{"compound": "the gas-phase silylation MoO2(acac)2 + SiH4 → MoO2(SiH3)(acac) + Hacac", "system": "Hacac: acetylacetone (enol), acac: acetylacetonate", "method": "r2SCAN-D4//ωB97X-D3(BJ) (ωB97X-V for some structures)", "remark": "not checked against measurements", "enthalpy of the singlet transition state relative to the separated reactants at 298 K [kJ/mol]": 184.4}
{"compound": "monoclinic HfO₂", "space_group": "#14", "system": "complex of the oxygen vacancy and a titanium dopant on a hafnium site (V_O–Ti_Hf), charge -1, spin 1/2, on the O site with 3 Hf at a mean 2.08 Å, about C1 symmetry, nucleus: Ti with 6 O at 2.04 to 2.41 Å, part of the defect and with the most spin", "method": "PBEsol on HSE06 geometries", "remark": "not checked against measurements", "⁴⁷Ti quadrupolar coupling constant [MHz]": -24.3}
{"compound": "amorphous In-Ga-Zn oxide (In:Ga:Zn = 10:1:1)", "system": "O atom (bonded to 3 In; to 4 In without the defect; 3.20 Å from the defect) at an O vacancy (charge +2; the missing O was bonded to 2 In and 1 Ga; nearest metals In at 2.0 Å, In at 2.2 Å, Ga at 2.3 Å, In at 3.6 Å and Zn at 3.8 Å)", "method": "HSE06 on r2SCAN geometries", "remark": "such values missed their lab check; a learned potential made the glass; includes a lasting rearrangement of the glass", "¹⁷O quadrupolar coupling constant C_Q [MHz]": 4.85}
{"compound": "As replacing Si at the coincidence heterointerface of the tetragonal polymorph of MoSi₂, (110) face, and the Ta-terminated (0001) face of WC-prototype TaN", "system": "solute replacing the most compressed Si atom, one per 0.71 nm², 4:9 surface-cell coincidence, 0.1° rotation, strain on TaN 2.8% and 2.5%", "method": "r²SCAN", "remark": "not checked against measurements; an idealized interface, with no sites tried inside the TaN", "segregation energy from substitutional solution in the MoSi₂ bulk (negative when the solute is bound) [eV]": 0.10}
{"compound": "amorphous indium zinc oxide (2:1 In:Zn) with one O replaced by N", "system": "charge +1, as N bonded to an O, with O bonded to Zn at 2.08 Å, In at 2.10 Å, and N bonded to In at 2.16 Å, In at 2.19 Å, In at 2.20 Å", "method": "r²SCAN", "remark": "a learned potential made the glass", "O-N bond length [Å]": 1.464, "ω_max of the defect (harmonic, host fixed) [cm-1]": 860, "net Bader charge of that oxygen atom [e]": -0.85, "net Bader charge of that nitrogen atom [e]": -0.83}
{"compound": "amorphous In2O3", "system": "O atom (neighbours In at 2.04 Å (which has 5 O), In at 2.12 Å (6 O), In at 2.13 Å (5 O); 2.6 Å from the defect) at an O vacancy (charge +2; the missing O was bonded to 4 In; nearest metals In at 2.3 Å, In at 2.5 Å, In at 2.5 Å, In at 2.6 Å and In at 3.1 Å)", "method": "LAK with a full core hole on r2SCAN geometries", "remark": "such values missed their lab check; a learned potential made the glass", "O K-edge XANES onset shift (same atom, with defect minus without) [eV]": -0.40, "O K-edge XANES centroid shift (same atom, with defect minus without) [eV]": -0.21}
{"compound": "the reaction CH3N(CH3)CHCN(CH3)CH3* → CH3N(CH2)CHCN(CH3)CH3* + H* on Co(0001)", "method": "harmonic transition-state theory on RPBE//rev-vdW-DF2", "log10 of the rate constant of the forward reaction in s⁻¹ at 200 °C": 3.1, "log10 of the rate constant of the forward reaction in s⁻¹ at 300 °C": 4.9, "log10 of the rate constant of the forward reaction in s⁻¹ at 400 °C": 6.1, "log₁₀(k_−1/s⁻¹), reverse step, per site with θ = 1 for each reacting adsorbate, T = 300 °C": 4.6}
{"compound": "isolated system of one neutral copper atom and one neutral palladium atom", "system": "lowest-lying state found, measured from the free-atom dissociation limit", "method": "scalar-relativistic PBE0", "remark": "not checked against measurements", "pair potential V(r) at r = 2.2 Å [eV]": -1.283}
{"compound": "isolated system of one neutral aluminum atom and one neutral cobalt atom", "system": "different orbitals for different spins, lowest state found", "method": "scalar-relativistic Hartree-Fock", "remark": "unlike r2SCAN's", "net number of unpaired spins at a separation of 0.5 Å": 2, "net number of unpaired spins at a separation of 1.1 Å": 4, "net number of unpaired spins at a separation of 1.2 Å": 4, "net number of unpaired spins at a separation of 1.3 Å": 4, "net number of unpaired spins at a separation of 1.4 Å": 4}
{"compound": "aqueous cleavage of the Si-Si bond of Si(OH)-Si at a corner of a ten-atom cage cut from silicon and capped with H, as on a (111) face (a cluster model of silicon) by water", "system": "model with 3 extra explicit waters, reacting associatively in pure water", "method": "LC-ωPBE-D3(BJ)/SMD//B3LYP-D4", "remark": "this method missed its lab check; the vibrations don't confirm a saddle", "free energy of TS1 (Si–O formation with H transfer) relative to the isolated reactants at 25 °C [kJ/mol]": 106.8}
{"compound": "polar orthorhombic Hf₀.₅Zr₀.₅O₂ (space group 29) with cation-site Ni at 6.25% and compensating O vacancies on 3.12% of the O sublattice", "system": "fully relaxed Hf₁₅Zr₁₅Ni₂O₆₂ supercell, one special quasi-random structure", "method": "LDA", "remark": "the gap is narrow, which makes responses unsure", "εr^S (static, mean)": 23.0, "clamped static relative permittivity along a (long axis)": 19.9, "ε22^S (static)": 23.9, "static dielectric constant parallel to the polarization axis c at constant strain": 25.2}
{"compound": "a (001) superlattice of anatase TiO2 and SnO2", "system": "3 and 1 cation planes in turn, stress-free, space group P-4m2, the ideal anatase cell's axes a ≤ b, single domain at 0 K and fixed strain", "method": "PBEsol", "remark": "the same calculation in r2SCAN+rVV10 missed its lab check", "mean out-of-plane relative permittivity over a field sweep of ±1 MV cm⁻¹": 18.7, "dielectric polarisation induced along the layer normal by a 1 MV cm⁻¹ field [μC cm⁻²]": 1.57, "Wst (1 MV/cm, E ⊥ layers) [J/cm³]": 0.79}
{"compound": "isolated system of one neutral chlorine atom and one neutral tantalum atom", "system": "different orbitals for different spins, lowest state found", "method": "scalar-relativistic LDA", "remark": "unlike r2SCAN's", "net number of unpaired spins at a separation of 0.7 Å": 0.00, "net number of unpaired spins at a separation of 1.2 Å": 2, "net number of unpaired spins at a separation of 1.3 Å": 2, "net number of unpaired spins at a separation of 1.4 Å": 2, "net number of unpaired spins at a separation of 1.5 Å": 2, "net number of unpaired spins at a separation of 1.6 Å": 2}
{"compound": "interstitial Al in p-OSG (SiCOH), CH3/Si = 2/3", "system": "charge state 0, averaged over the lowest-energy site in each cell", "method": "DD-PBE0 on r2SCAN geometries", "remark": "not checked against measurements; the glass is a bond-switching model", "solution energy (atomic Al reference) [eV]": -1.14}
{"compound": "CH₃NCH₂ adsorbed on Ru/Si-terminated CsCl-type RuSi(110)", "method": "optB88-vdW//rev-vdW-DF2", "remark": "the same calculation in rev-vdW-DF2 missed its lab check", "adsorption energy E_ads (negative = bound) [eV]": -1.24, "formation energy taking CH₄(g), NH₃(g) and H₂(g) as reference states [eV]": 1.81}
{"compound": "freestanding Hf₀.₅Zr₀.₅O₂ membrane with (101) faces and 8 cation layers, derived from the polar oIII polymorph (Pca2_1)", "system": "polar axis: c, cation order: alternating Hf/Zr planes, biaxial strain: +3%, adsorbates: none", "method": "HSE06 on r2SCAN+rVV10 geometries", "remark": "not checked against measurements; it may have no barrier to the lower form; only metastable; the k-mesh can miss a band edge", "ionization potential (IP) on the positive-polarization side [eV]": 5.92, "ionization potential (IP) of the negative polar face [eV]": 7.07, "Eea (positively polarised face) [eV]": 1.49, "electron affinity χ of the negatively poled surface [eV]": 2.64, "theoretical Eg (counting any surface states) [eV]": 4.4}
{"compound": "amorphous-phase Ga₂O₃", "system": "O atom (bonded to 4 Ga; 3.27 Å from the defect) at an O vacancy (charge +2; the missing O was bonded to 3 Ga; nearest metals Ga at 1.7 Å, Ga at 2.0 Å, Ga at 2.0 Å, Ga at 3.0 Å and Ga at 3.5 Å)", "method": "LAK on r2SCAN geometries", "remark": "such values missed their lab check; a learned potential made the glass; includes a lasting rearrangement of the glass", "¹⁷O quadrupolar coupling constant C_Q [MHz]": 3.36}
{"compound": "amorphous Ga-Zn-O with Ga:Zn = 1:1", "system": "Zn atom (bonded to 3 O; to 4 O without the defect; 1.50 Å from the defect) at an O vacancy (charge 0; the missing O was bonded to 1 Ga and 3 Zn; nearest metals Zn at 1.5 Å, Ga at 1.7 Å, Zn at 1.8 Å, Zn at 2.5 Å and Ga at 3.3 Å)", "method": "r²SCAN", "remark": "such values missed their lab check; a learned potential made the glass", "QCC C_Q for Zn-67 [MHz]": 16.5, "EFG asymmetry parameter η": 0.59}
{"compound": "amorphous In-Ga-O with In:Ga = 3:1", "system": "O atom (bonded to 2 In and 1 Ga; to 1 In and 2 Ga without the defect; 2.77 Å from the defect) at an O vacancy holding one H (charge -1; as H on metal; the missing O was bonded to 3 In and 1 Ga; nearest metals In at 2.1 Å, Ga at 2.2 Å, In at 2.5 Å, In at 2.7 Å and In at 3.7 Å)", "method": "HSE06 on r2SCAN geometries", "remark": "such values missed their lab check; a learned potential made the glass; it may ionize in a larger cell; metals trap two of the electrons, and in HSE06 such forms are almost never as stable as charge +1", "¹⁷O quadrupolar coupling constant C_Q [MHz]": 3.53}
{"compound": "Pt5Al3", "space_group": "Pbam", "system": "r2SCAN structure, axes c < a < b", "method": "r2SCAN+SOC", "Sharvin conductance per unit area through the (111) plane [×10¹⁵ S/m²]": 0.338}
{"compound": "perovskite (SrTiO₃)_8 containing 1 substitutional Ca at Sr positions", "system": "P4̄m2, fully optimized at zero pressure, pseudocubic axes ordered a ≤ b ≤ c, single-domain fixed-cell response at 0 K", "method": "LDA", "remark": "the same calculation in r2SCAN+rVV10 missed its lab check; functionals disagree on whether it's polar; omits the quantum motion that keeps real SrTiO3 non-polar", "min. principal dielectric constant (static)": 345, "intermediate principal value of the static permittivity tensor": 1000, "maximum principal static relative permittivity": 1000}
{"compound": "Ir(111) with an adatom", "system": "reaction Ir* + 2 HCl(g) + PMe3(g) → IrCl2(PMe3)(g) + H2(g) at the added Ir atom (originally bonded to 3 Ir), cell area 1.59 nm²", "method": "RPBE//r2SCAN+rVV10", "remark": "not checked against measurements; its electronic state is in doubt", "overall reaction energy per atom removed [eV]": -1.15}
{"compound": "β-Si3N4(0001) with 6.0 NH2 and 6.0 NH per nm²", "system": "Cl atom (in Cl4Si2; bonded to Si; Cl-Si 2.11 Å; one of 3 alike) of the adsorbed product of the step N-H* + N-Si(SiCl3)Cl2* → (N)2Si(SiCl3)Cl* + HCl (earlier: Si2Cl6 binds at N-H and loses Cl as HCl; SiCl3 = trichlorosilyl), coverage 0.67 per nm²", "method": "PBEsol ΔSCF on r2SCAN+rVV10 geometries", "remark": "its lab check passed, but had no case like this; the product may have lower forms", "Cl 2p3/2 binding energy (referenced to the vacuum level of the adsorbate-free surface, calibrated to one measured line) [eV]": 203.17}
{"compound": "clean (110) surface of molybdenum", "system": "reaction MoCl5 → MoCl5* (between the inhibitors) at a full inhibitor layer of butanal (bound by butanal → C4H7O* + ½ H2; 5.9 per nm²), supercell area 1.54 nm², p_gas = 10 Pa", "method": "transition-state theory on optB88-vdW//r2SCAN+rVV10", "remark": "not checked against measurements; each molecule is taken to wait as the bound ion; from a constrained structure, not a true saddle; the adsorbed precursor is ionized, so this holds only at about one per cell; the inhibitors move aside, over an unknown barrier; the product can fall back, so it assumes a further step that takes 1 s; the top may be a constrained point on the way into the layer; with estimated vibrations", "lg(r_net / s⁻¹) per site, competing pathways excluded, T = 250 °C": 0.1, "lg(r_net / s⁻¹) per site, competing pathways excluded, T = 400 °C": -2.3, "lg(r_net / s⁻¹) per site, competing pathways excluded, T = 550 °C": -4.5}